Calculated properties

| Crystal | Space group | Functional | Remark | Energy of formation [eV per atom] |
|---|---|---|---|---|
| Hf2LiIn | P4/mmm | hybrid DFT (HSE06) | - | 0.08 |
| monoclinic Pb4SnSe5 | C2/m | hybrid DFT (HSE06) | - | -0.56 |
| Ba2ZrMnO6 | Fm-3m | DFT (r2SCAN) | not the ground state | -3.08 |
| rhombohedral La2NCl | R-3m | hybrid DFT (HSE06) | - | -1.70 |
| monoclinic Pb4SSeTe2 | Pm | DFT (LDA) | doubtful: it includes the strain energy of another functional's geometry | -0.39 |
| orthorhombic Cs3H2F | Immm | SevenNet-l3i5 (machine-learned potential) | - | -0.98 |
| tetragonal CsSrP | P4/nmm | WC | doubtful: it includes the strain energy of another functional's geometry | -0.76 |
| monoclinic CaZnIn | C2/m | r2SCAN+SOC | - | -0.46 |